1. triclinic Na12O17V4 [P1]: DFT (r2SCAN) density 2.64 g cm⁻³, formation energy with respect to competing phases 25 meV atom⁻¹, cohesive energy of the solid 4.67 eV atom⁻¹
2. orthorhombic calcium gadolinium lutetium oxide CaGdLuO4 [Imma]: DFT (r2SCAN) density 6.59 g cm⁻³, formation energy with respect to competing phases 62 meV atom⁻¹, cohesive energy of the solid 6.68 eV atom⁻¹
3. V6GeSi [Pm-3]: DFT (r2SCAN) density 6.48 g cm⁻³, formation energy with respect to competing phases -1 meV atom⁻¹, cohesive energy of the solid 5.02 eV atom⁻¹, DOS at E_F 1.13 per eV per atom
4. triclinic AlLa2LuO10Si2 [P-1]: DFT (r2SCAN) density 5.71 g cm⁻³, formation energy with respect to competing phases 63 meV atom⁻¹, cohesive energy of the solid 6.81 eV atom⁻¹
5. cubic NiP2 [Pa-3]: DFT (r2SCAN) density 4.98 g cm⁻³, cohesive energy of the solid 4.23 eV atom⁻¹, DOS at E_F 0.059 per eV per atom; vs measured: density = 4.7 g/cm³ (pyrite)
6. triclinic bismuth tantalum oxide Bi7Ta3O18 [P1]: DFT (r2SCAN) density 9.28 g cm⁻³, formation energy with respect to competing phases 2 meV atom⁻¹, cohesive energy of the solid 5.27 eV atom⁻¹; vs measured: Bi7Ta3O18 (phase not stated): density = 9.395 g/cm³ (from XRD lattice parameters)
7. rhombohedral thallium gallium oxide TlGaO2 [R32]: DFT (r2SCAN) density 8.13 g cm⁻³, formation energy with respect to competing phases -17 meV atom⁻¹, cohesive energy of the solid 4.22 eV atom⁻¹
8. trigonal InO48RuSn16Zr6 [P-31m]: DFT (r2SCAN) density 6.52 g cm⁻³, formation energy with respect to competing phases 112 meV atom⁻¹, cohesive energy of the solid 5.40 eV atom⁻¹
9. orthorhombic AsBiO3 [P2_12_12]: DFT (r2SCAN) density 6.52 g cm⁻³, cohesive energy of the solid 3.99 eV atom⁻¹
10. Mg5N2Te2 [Pbam]: r²SCAN+rVV10 density 4.17 g cm⁻³, formation energy with respect to competing phases 87 meV atom⁻¹, cohesive energy of the solid 3.54 eV atom⁻¹
11. Pd4Pt4Bi [I4/mmm]: DFT (r2SCAN) density 16.33 g cm⁻³, formation energy with respect to competing phases 17 meV atom⁻¹, cohesive energy of the solid 4.70 eV atom⁻¹, DOS at E_F 0.95 per eV per atom
12. monoclinic CsCuS3Si [C2/m]: r²SCAN+rVV10 density 3.32 g cm⁻³, formation energy with respect to competing phases 47 meV atom⁻¹, cohesive energy of the solid 4.08 eV atom⁻¹